First-principles data

Crystal & Space group & System & measured & Functional & Remark & Result \\
\hline
Ge3SiO8 & Pmmm & - & - & r²SCAN & - & calculated band-gap energy 3.09 eV \\
Si2GeO6 & C2 & +2.25% biaxial strain in the (001) plane, other dimensions held & - & revPBE+D3(BJ) & doubtful & harmonic average of the effective mass of holes over crystal directions 3.240 m_0 \\
GaAgRe2 & P4/mmm & - & - & optB88-vdW & - & DOS near EF (about ±0.2 eV) 0.883 states/eV per atom; Fermi velocity averaged over the Fermi surface 4.408 10⁵ m/s \\
delta′-NbN & - & started as P63/mmc & NbN (phase not stated): formation enthalpy = -56.2 kcal/mol (298 K) & MS2 & doubtful: it includes the strain energy of another functional's geometry & formation energy per atom -1.24 eV atom⁻¹ \\
ZnGeO2 & P4/nmm & - & - & MACE-MPA-0 (machine-learned potential) & doubtful: it includes the strain energy of another functional's geometry & formation energy per atom -1.16 eV atom⁻¹ \\
CdNiBa2C6 & Fm-3m & - & - & LDA & doubtful: it includes the strain energy of another functional's geometry & formation energy per atom 1.94 eV atom⁻¹ \\
CdIr4 & R-3m & -1.5% biaxial strain in the (0001) plane & - & vdW-DF & - & DOS near EF (about ±0.2 eV) 0.975 states/eV per atom; strain energy 11.12 meV atom⁻¹; average of the two in-plane principal stresses (tension taken as positive) -8.055 GPa \\
FeRuBi2O6 & R3 & +2% biaxial strain in the (0001) plane, other dimensions held & - & GGA-PBEsol & - & spin polarization around the Fermi energy 22.20 %; largest atomic spin magnetic moment 3.640 μB; strain energy 10.95 meV atom⁻¹; average of the two in-plane principal stresses (tension taken as positive) 7.311 GPa \\
GaP & R-3m & -1.5% biaxial strain in the (0001) plane & - & GFN1-xTB (tight binding) & - & strain energy 3.873 meV atom⁻¹; average of the two in-plane principal stresses (tension taken as positive) -1.798 GPa \\
Al2GaAs3 & Imm2 & - & - & optB88-vdW & - & calculated Eg (direct) 1.175 eV \\
RuTiPb2O6 & Pmm2 & -0.8% biaxial strain in the (001) plane & - & GGA-PBE & - & largest atomic spin magnetic moment 0.448 μB; strain energy 1.135 meV atom⁻¹; average of the two in-plane principal stresses (tension taken as positive) -1.827 GPa \\
Li2Br3 & R-3c & on the lattice of Li2I3 & - & GGA-PBEsol & - & mean nearest-neighbour distance 2.786 Å; Br-site bond length averaged over the 4 nearest neighbours 2.893 Å \\
Ge3Si2C & P3m1 & -0.5% biaxial strain in the (0001) plane & - & GGA-PBE & - & DOS near EF (about ±0.2 eV) 0.084 states/eV per atom \\
Rb2MgCaF6 & Fm-3m & +0.5% uniaxial strain along [001] & - & GGA-PBE & - & strain energy 0.028 meV atom⁻¹; tension-positive uniaxial stress 0.440 GPa \\
InSc2Y2N5 & R3m & - & - & r²SCAN & - & calculated Eg (direct) 1.607 eV \\
MoWO6 & - & freestanding sheet, +1.2% uniaxial strain along a shortest lattice vector & - & HSE06@PBE & doubtful & VBM depth below vacuum 9.23 eV \\